Calculated properties

compound  space group  case  method  conduction band minimum below the vacuum level [eV]  experiment
RbMgMnCl6  #5  (100)-oriented surface, 9.8 Å film  HSEsol  6.2  -
RbLi2F3  #139  (100)-oriented surface, 5.8 Å film  HSE  0.9  -
ordered Ga0.2Al0.8N  #82  (100)-oriented surface, 13.9 Å film  TASK  3.8  -
Sc2S3  #70  (001)-oriented surface, 10.9 Å film  HSE  3.7  -
GaBNP  -  substitutional In on the Ga site in a sheet, 1 in 8  HISS  3.6  -
ThCu2P2  #164  (11-20)-oriented surface, 7.9 Å film  r²SCAN  3.1  -
Ba2V2O7  C2/m  (110) surface, 6.2 Å film  vdW-DF3-opt2  2.3  -
chalcopyrite CuGaSe2  -  (110)-oriented surface, 7.9 Å film  GGA-PBEsol  4.1  CuGaSe2 (I-42d): electron affinity 4 eV
ZnSiO3  #30  (010)-oriented surface, 10.8 Å film  GGA-PBEsol  4.0  -
clinopyroxene NaScGe2O6  -  (001)-oriented surface, 5.3 Å film  GGA-PBEsol  3.8  -
Pb5Se2Te3  I4/mmm  (100) surface, 8.9 Å film  r²SCAN  3.8  -
ZnTe  #166  2D sheet, 3 layers  LDA  3.9  ZnTe (F-43m): electron affinity 3.5 eV (300 K)
Cd3SnSe4  #121  (100)-oriented surface, 12.5 Å film  HSE  4.5  -
InSnBr3  #161  (11-20)-oriented surface, 15.9 Å film  HISS  3.3  -
ordered Ga0.2Al0.8P0.2Sb0.8  #44  (100)-oriented surface, 8.5 Å film  HSE  4.0  -
ordered Cd0.8Hg0.2S0.8Se0.2  #160  (11-20)-oriented surface, 8.3 Å film  r2SCAN+D3(BJ)  4.3  -